Calculated properties

At the harmonic transition-state theory on rev-vdW-DF2 level, the reaction Ru(cod)(CO)3* → Ru(cod)(CO)2* + CO* on Ru(0001) precovered with 7.5 O per nm² (1.59 nm² cell, cod: 1,5-cyclooctadiene) (remark: this method missed its lab check on clean surfaces' barriers; a ligand is bound by another atom than usual; the barrier may be far too high, as the path may not begin at the reactant's lowest pose; may be too fast, as any rise to the separated fragments isn't counted) shows a log10(k1/s⁻¹), forward step, T = 200 °C of 8.4, a log10(k1/s⁻¹), forward step, T = 300 °C of 9.3 and a log10(k1/s⁻¹), forward step, T = 400 °C of 9.9.
According to harmonic transition-state theory on rev-vdW-DF2, the reaction Ir(EtCp)(chd)* → Ir(cyclo[C(CHCH3)CHCHCHCH])(chd)* + H* on Ir(211) precovered with 1.6 (EtCp) per nm² (1.82 nm² cell, chd: 1,3-cyclohexadiene) (remark: this method missed its lab check on clean surfaces' barriers; an adsorbate's ring lies on the surface, and has nearly left its metal; may be too fast, as any rise to the separated fragments isn't counted) has a log10(k1/s⁻¹), forward step, T = 200 °C of 4.6, a log10(k1/s⁻¹), forward step, T = 300 °C of 6.0 and a log10(k1/s⁻¹), forward step, T = 400 °C of 7.0.